Simulation summary

Within r2SCAN, Co5 Cu1 Zr6 (Immm) is found to have a magnetic moment of 0.36 μB/atom.
Within r2SCAN+U, F6 Ga1 Rb2 V1 (R-3m) is found to have a magnetic moment of 0.20 μB/atom.
Within r2SCAN, Al1 Mn2 V6 (C2/m) is found to have a magnetic moment of 0.00 μB/atom.
Eu2 Mo2 O7 (R-3m) was studied in r2SCAN+U, where its magnetic moment equals 1.45 μB/atom.
Within r2SCAN, Y3ZnGa3 (C2/m) is found to have a magnetic moment of 0.09 μB/atom.
Mn1 Na2 Se4 Th1 (P2/m) was studied in r2SCAN+rVV10, where its magnetic moment equals 0.00 μB/atom.
Ga5 Nb1 Ti6 (Immm) was studied in r2SCAN, where its magnetic moment equals 0.13 μB/atom.
Within r2SCAN, Ba3Zn2 (P4/mmm) is found to have a magnetic moment of 0.01 μB/atom.
Se3 Th2 (Pnma) was studied in r2SCAN+rVV10, where its magnetic moment equals 0.06 μB/atom.
Within r2SCAN+U, Ca2 Cr3 O8 (P-1) is found to have a magnetic moment of 0.46 μB/atom.
Within r2SCAN+rVV10, Cl6 K1 Rb1 Tc1 (P-31c) is found to have a magnetic moment of 0.00 μB/atom.
Within r2SCAN+rVV10, Co1 Cs2 Fe1 S4 (Fddd) is found to have a magnetic moment of 0.12 μB/atom.
Fe4 Mg1 Ti1 (F-43m) was studied in r2SCAN, where its magnetic moment equals 1.25 μB/atom.
O12 Sc1 Sr4 Ti3 (Im-3m) was studied in r2SCAN, where its magnetic moment equals 0.05 μB/atom.
Pd8Pt2Ag (C2/m) was studied in r2SCAN, where its magnetic moment equals 0.29 μB/atom.
Ba3 O9 Sc2 Zr1 (P-3m1) was studied in r2SCAN, where its magnetic moment equals 0.13 μB/atom.
Co3 F12 K4 (C2/m) was studied in r2SCAN+U, where its magnetic moment equals 0.26 μB/atom.
Within r2SCAN, Al4 Co1 U1 (P-62m) is found to have a magnetic moment of 0.00 μB/atom.
Within r2SCAN, FeNi2PdPt (P21/m) is found to have a magnetic moment of 1.09 μB/atom.
CuCdPtO4 (Imma) was studied in r2SCAN, where its magnetic moment equals 0.00 μB/atom.
Within r2SCAN+U, Cu1 La2 O6 Ti1 (P21/c) is found to have a magnetic moment of 0.00 μB/atom.
MnPdAuZn (I-4m2) was studied in r2SCAN, where its magnetic moment equals 0.00 μB/atom.
Within r2SCAN, Cr1 Sb1 Te1 (P213) is found to have a magnetic moment of 1.00 μB/atom.
Within r2SCAN+U, Cr1 In1 Mn1 O4 (Imma) is found to have a magnetic moment of 0.00 μB/atom.